{"formula": "tetragonal NiPtO4", "sg": "I41md", "xc": "r2SCAN+U", "reflectivity (450 nm) [%]": 24, "reflectivity (550 nm) [%]": 20, "reflectivity (633 nm) [%]": 29, "reflectivity (650 nm) [%]": 32}
{"formula": "Pd4Ag2Au3", "sg": "C2/m", "xc": "r2SCAN", "reflectivity (450 nm) [%]": 53, "reflectivity (550 nm) [%]": 58, "reflectivity (633 nm) [%]": 61, "reflectivity (650 nm) [%]": 61}
{"formula": "tetragonal BaRuGe3", "sg": "I4mm", "xc": "r2SCAN", "reflectivity (450 nm) [%]": 38, "reflectivity (550 nm) [%]": 53, "reflectivity (633 nm) [%]": 63, "reflectivity (650 nm) [%]": 63}
{"formula": "RhIn6Ge2", "sg": "P-62m", "xc": "r2SCAN", "reflectivity (450 nm) [%]": 73, "reflectivity (550 nm) [%]": 72, "reflectivity (633 nm) [%]": 71, "reflectivity (650 nm) [%]": 72}
{"formula": "tetragonal Ti2VGaC", "sg": "P4/mmm", "xc": "r2SCAN", "reflectivity (450 nm) [%]": 55, "reflectivity (550 nm) [%]": 49, "reflectivity (633 nm) [%]": 48, "reflectivity (650 nm) [%]": 49}
{"formula": "ZrTiNi2Cu2Al2", "sg": "P-4m2", "xc": "r2SCAN", "reflectivity (450 nm) [%]": 44, "reflectivity (550 nm) [%]": 44, "reflectivity (633 nm) [%]": 41, "reflectivity (650 nm) [%]": 41}
{"formula": "rhombohedral PdTi4S8", "sg": "R-3m", "xc": "r2SCAN", "reflectivity (450 nm) [%]": 38, "reflectivity (550 nm) [%]": 38, "reflectivity (633 nm) [%]": 34, "reflectivity (650 nm) [%]": 35}
{"formula": "tetragonal LaNiAuAl2", "sg": "P4/nmm", "xc": "r2SCAN", "reflectivity (450 nm) [%]": 49, "reflectivity (550 nm) [%]": 47, "reflectivity (633 nm) [%]": 54, "reflectivity (650 nm) [%]": 54}